Simulation summary

1. reaction Ru(OH)3(g) + e⁻ → Ru(OH)2(g) + OH⁻(g): r2SCAN-D4//ωB97X-D3(BJ) (remark: not checked against measurements) 0 K thermochemical limit for the reaction 1.58 eV
2. the gas-phase dissociative ionization e⁻ + Ni(PH3) → Ni + PH3⁺ + 2 e⁻: PBE0-D3(BJ)//ωB97X-D3(BJ) (remark: not checked against measurements; the double hybrid and the other functionals disagree) 0 K thermochemical limit for the reaction 10.43 eV
3. gas-phase DI channel e⁻ + LuF3 → 2e⁻ + LuF2⁺ + F: ωB97M-V//ωB97X-D3(BJ) (remark: not checked against measurements) 0 K thermochemical limit for the reaction 13.43 eV
4. dissociative attachment reaction e⁻ + Pt(OAc)2(g) → Pt(OAc)⁻(g, rearranged) + OAc(g): ωB97M-V//ωB97X-D3(BJ) (remark: not checked against measurements) 0 K thermochemical limit for the reaction 2.82 eV